Calculated properties

compound; symmetry; case; method; remark; result
O_i near the SiO2/4H-SiC interface, polar (0001) and (000-1) faces; -; 0.6 Å into the amorphous SiO2 from interface 2, the C face, (000-1), of 4H-SiC against SiO2, bonded to 1 C + 2 Si at charge +2, bonded to 2 Si at charge -2; HISS; "one site in one model; a metastable level in HSE06; its depth differs with its charge; the same calculation in HSE06 missed its lab check"; transition level above valence band of 4H-SiC (+2/+1) 0.86 eV
cubic MgSe8Zn7; #216; Al_Mg center, chemically ordered alloy, growth conditions giving the lowest formation energy, Δμ(Al) = -0.07 eV, Δμ(Mg) = -1.24 eV with respect to elemental Al and Mg; r²SCAN with HSE06 band edges + a hydrogenic model with r²SCAN's band mass; not checked against measurements; formation energy with Fermi level at valence band top (charge 0) 0.65 eV
Si(100)-(2×1) slab with one NH2 at the same end of every dimer in a row and one H at the opposite end; -; "C atom (in C5H2F6O2; bonded to O and 2 C, and to Si of the surface) of reacted hexafluoroacetylacetone (enol) (inserted into a surface Si-Si bond), adsorbed at an areal density of 0.85/nm²"; r²SCAN on r²SCAN+rVV10 geometries; other products may be lower; "Bader charge of C (ground state) 0.03 e; Bader charge of C (with the core hole, counting its charge) -0.69 e; adsorbate's gain of Bader electrons with the core hole (which overstates the charge transfer) 0.33"
bare Ir(111); -; "C atom (bonded to 3 H and O; one of 4 alike) of intact adsorbed Ti(OMe)4, coverage 0.98 per nm²"; PBEsol ΔSCF on r²SCAN+rVV10 geometries; not checked against measurements; core-level C 1s binding-energy shift (relative to C bonded to 3 H and O in gaseous Ti(OMe)4, after adding the adsorbate-free surface's work function) -0.38 eV
a-In-Ga-O (cation ratio In:Ga = 2:1); -; "In atom (neighbours O at 2.08, 2.19, 2.22, 2.23, 2.25 and 2.61 Å; nearest metal Ga at 3.09 Å; 3.42 Å from the defect) at an O vacancy with one H 2.7 Å away (charge 0; as H on metal; the missing O was bonded to 2 In and 2 Ga; the metals nearest to the vacant site are In at 1.9 Å, Ga at 2.1 Å, In at 2.2 Å, Ga at 2.5 Å and Ga at 3.6 Å)"; LAK on r²SCAN geometries; "not checked against measurements; a learned potential made the glass; the isotropic part lacks core polarization; this form is never the stable one in HSE06"; "isotropic ¹¹⁵In hyperfine coupling 52.7 MHz; principal ¹¹⁵In hyperfine value (smallest in size) 50.8 MHz; principal ¹¹⁵In hyperfine value (middle in size) 51.0 MHz; principal ¹¹⁵In hyperfine value (largest in size) 56.4 MHz"
amorphous In-Ga-Zn-O (In:Ga:Zn = 1:2:1); -; "O atom (bonded to 1 In, 1 Ga and 1 Zn; 3.10 Å from the defect) at an O vacancy (charge +2; the missing O was bonded to 1 In, 1 Ga and 1 Zn; nearest metals In at 2.1 Å, Zn at 2.3 Å, Ga at 2.6 Å, Ga at 3.7 Å and Ga at 3.9 Å)"; HSE06 on r²SCAN geometries; "such values missed their lab check; a learned potential made the glass"; quadrupole coupling C_Q of ¹⁷O 5.32 MHz
interstitial H in amorphous In-Ti oxide (In:Ti = 5:1); -; mean over sites; HSE06 (relaxed in HSE06); "a learned potential made the glass; not checked against measurements"; lowest single-hop barrier (charge +1, the proton moves to another O) 0.78 eV
single Au atom adsorbed on W(100); -; -; r²SCAN+rVV10; "this method missed its lab check on metal adatoms; the program warned about an electronic state; the slab's magnetism may be an artefact"; adsorption energy from the free atom (negative if bound) -4.653 eV
the reaction RhCp(CO)2* + O* → Rh(CO)2* + cyclo[CH(O)CHCHCHCH]* on Rh(211); -; -; harmonic transition-state theory on rev-vdW-DF2; "this method missed its lab check on barriers; the barrier may be far too high, as the path may not begin at the reactant's lowest pose"; log10 of the backward rate constant in s⁻¹ (300 °C, per site at unit coverages) 4.3
RuCl2(CO)3 adsorbed on Al-terminated RuAl(100) precovered with 1.9 CH3CH(CH2)CH3 per nm²; -; 1.07 nm² cell; RPBE//rev-vdW-DF2; "the same calculation in rev-vdW-DF2 missed its lab check on clean surfaces; it may split as it lands; an adsorbed state may be short-lived"; change in adsorption energy from the clean surface (positive if weaker) 0.49 eV
(0001) face of ruthenium with 25% of its hcp hollows filled by oxygen in a 2×2 superstructure; -; "O atom (bonded to C, and to Ru of the surface; one of 3 alike) of intact adsorbed Cr(CO)6, adsorbed at an areal density of 0.99/nm²"; r²SCAN+rVV10; at best metastable, as a reacted form is lower; "bond length O-C 1.24 Å; bond length O-Ru (to the surface) 2.12 Å; height above the adsorbate-free surface's top heavy atom 0.9 Å"
gas-phase protolysis PtH(CH3)2Cp + H2 → PtH2(CH3)Cp + CH4; -; -; ωB97X-D3(BJ); -; "Pt-C distance (reacting bond in the first reactant) 2.05 Å; Pt-C Mayer bond order (reacting bond in the first reactant) 0.91; Hirshfeld charge on the Pt in the first reactant 0.42 e; H-H distance (reacting bond in the second reactant) 0.76 Å; H-H Mayer bond order (reacting bond in the second reactant) 1.00"